A calcium-for-tantalum substitution in TaPd [P4/nmm] (1 in 16) was studied in r²SCAN, where its substitution energy equals 1.14 eV.
Within r²SCAN, ordered Ba₀.₂₅Ca₀.₇₅Zr₀.₅Ti₀.₅O₃ [R3m] is found to have a mean electron mass of 1.11 m_e.
Within BEEF-vdW, the Ca₂NiCuSn₄ (010) surface [Amm2] (6.5 Å film) is found to have a calculated band gap of 0.00 eV.
Within vdW-DF-C09, ordered Sr₀.₂₅Ca₀.₇₅ZrO₃ [P-42m] (remark: doubtful: it includes the strain energy of another functional's geometry) is found to have an energy of mixing from SrZrO3 and CaZrO3 in the I4/mcm structure of 1.828 meV/atom.
Within r²SCAN, a neutral missing carbon atom in Sc₃C₂Sb [P6₃/mmc] (36-atom cell) is found to have a mean outward shift of the defect site's first shell of neighbours of 0.133 Å and a largest shift of a host atom of 0.154 Å.
Mg5PdZn2 [Fmmm] was studied in GGA-PBEsol, where its density of states within about 0.4 eV of the Fermi level equals 0.310 states/eV per atom.
The (010) surface of Rb2CdO2 [Pbcn] (9.5 Å film) was studied in TASK, where its electron affinity equals 0.35 eV.
A phosphorus-for-tellurium substitution in MgGa₂Te₄ [I-4] (1 in 20) was studied in GGA-PBEsol, where its calculated widest gap near the Fermi level equals 1.205 eV and its calculated gap between filled and empty levels equals 0.000 eV.
Within vdW-DF2, a sodium-for-chromium substitution in cubic Laves phase NbCr₂ (1 in 16) is found to have a density of states within about 0.4 eV of the Fermi level of 1.068 states/eV per atom.
RhPd₃As₈ [R-3] was studied in r2SCAN-L (remark: doubtful: it includes the strain energy of another functional's geometry), where its energy of formation equals -0.33 eV/atom.
Within HSE, Cu₂InFeSe₄ [I-42m] is found to have a largest spin moment on one atom of 3.871 μB.
Within WC, the (110) surface of Ca2AgIn [Pmma] (9.1 Å film) is found to have a work function of 3.09 eV.
Within r2SCAN+SOC, the Pt₂Au (0001) surface [P-3m1] (20.9 Å film) is found to have a surface energy of 1.51 J/m2.
Ti₂RhSi₂ [P4/mbm] was studied in MACE-MPA-0 (machine-learned potential) (remark: without LO-TO splitting), where its top optical phonon equals 385 cm-1.
the NaYTl₂Cl₆ (11-20) surface [R-3] (7.5 Å film) was studied in HSE, where its calculated smallest direct gap equals 5.120 eV.
Within r2SCAN+SOC, V₇Rh [Im-3m] is found to have a density of states within about 0.4 eV of the Fermi level of 1.201 states/eV per atom.
Within GGA-PBEsol, Sb substituting for P (8-fold site) in La2ScRh4P3 [P-4m2] (1 in 12) is found to have a density of states within about 0.4 eV of the Fermi level of 0.605 states/eV per atom.
A nickel-for-rhodium substitution in Ca₂Rh₃P [R-3m] (1 in 12) was studied in DFT-LDA, where its density of states within about 0.4 eV of the Fermi level equals 0.512 states/eV per atom.
Ga4Al19InP12Sb12 [Cm] was studied in HISS, where its calculated widest gap near the Fermi level equals 1.308 eV and its calculated gap between filled and empty levels equals 1.308 eV.
Within HISS, the YbCuSb₂ (101) surface [P4/nmm] (11.7 Å film) is found to have a work function of 4.95 eV.
A magnesium-for-nickel substitution in barium nickelate (BaNiO₃) [P6₃mc] (1 in 6) was studied in HSE, where its calculated widest gap near the Fermi level equals 2.278 eV, its calculated gap between filled and empty levels equals 0.470 eV, its net spin moment of the cell equals 2 μB and its largest spin moment on one atom equals 0.250 μB.
the Pb₃S₂Se (010) surface [Immm] (12.0 Å film) was studied in HSE, where its ionization energy equals 4.79 eV.
Within r²SCAN, Ca2YAu3 [C2/m] is found to have a lattice constant a of 5.064 Å, a lattice constant b of 15.37 Å and a lattice constant c of 3.589 Å.
AlB₃As₄ [R3m] was studied in HSE, where its calculated smallest direct gap equals 1.627 eV.